We ran r²SCAN on a (0 1 1) slab of caesium orthovanadate (Pnma) and found that its γ_surf is 0.25 J m-2.
When a (112̄6) slab of ordered Ga₀.₂Al₀.₈As (R3m) is calculated with r²SCAN (remark: may be polar), the γ_surf is 1.04 J m-2.